First-principles data

We ran HSE06 on r2SCAN+rVV10 geometries on a free-standing (110) film of 6 cation layers cut from tetragonal (P42/nmc) Hf0.5Zr0.5O2 (indexed on a 3.6 × 3.6 × 5.2 Å cell, Hf and Zr in alternate planes, with 1 HCl taken up on each face per 26 Å² cell) (remark: not checked against measurements; it may have no barrier to the lower form; sensitive to the arrangement of H; only metastable; the k-mesh can miss a band edge) and found that its ionization energy averaged over both surfaces is 7.88 eV, its average electron affinity (EA) of the top and bottom surfaces is 2.70 eV and its computed band-gap energy (counting any surface states) is 5.18 eV. We ran one-shot HSE06 on r2SCAN+rVV10 orbitals and geometries on an m-HfO2 (111) slab in vacuum (P21/c, 4 cation layers) (clean surface) (remark: this method missed its lab check; the k-mesh can miss a band edge) and found that its IP (bulk VBM, average of both sides) is 8.11 eV. When an m-ZrO2 (011) slab in vacuum (P21/c, 8 cation layers) (NH3 adsorbed on both faces, 3 per 38 Å² on each) is calculated with one-shot HSE06 on r2SCAN+rVV10 orbitals and geometries (remark: this method missed its lab check; sensitive to the arrangement of H; the k-mesh can miss a band edge), the IP (bulk VBM, average of both sides) is 5.16 eV.